- NiSe in R-3m: LDA density of states within about 0.4 eV of the Fermi level 0.779 states/eV per atom
- MoW4Al in C2/m: r2SCAN density of states within about 0.4 eV of the Fermi level 0.527 states/eV per atom, shear modulus (Hill average) 123.0 GPa, Young's modulus (Hill average) 318.9 GPa, energy of mixing from Mo5Al and W5Al in the C2/m structure 20.98 meV/atom, Poisson's ratio (Hill average) 0.296, longitudinal speed of sound in a polycrystal 5.295 km/s
- Be2SnPbSb4 in I-4: HSE06 density of states within about 0.4 eV of the Fermi level 0.052 states/eV per atom
- Sr3Ni4Sb4 in I-42m, Ca substituting for Sr, 1 in 9: MS0 density of states within about 0.4 eV of the Fermi level 0.574 states/eV per atom
- Ga3Al4N3As4 in Imm2, Si_As center (site 2 of 4), 12.5% Si: LDA density of states within about 0.4 eV of the Fermi level 0.147 states/eV per atom
- Cu2Ti3CrS8 in R-3m, N substituting for S (next to 1 Cu and 3 Ti), 1 in 16: PBEsol (remark: not the ground state) density of states within about 0.4 eV of the Fermi level 0.317 states/eV per atom, largest spin moment on one atom 2.510 μB
- UNi4Zn in F-43m, Li_Zn center, 1 in 4: r2SCAN+SOC density of states within about 0.4 eV of the Fermi level 1.202 states/eV per atom
- HfTi4N4 in I4/m, Bi_Ti center, 1 in 16: PBEsol density of states within about 0.4 eV of the Fermi level 0.460 states/eV per atom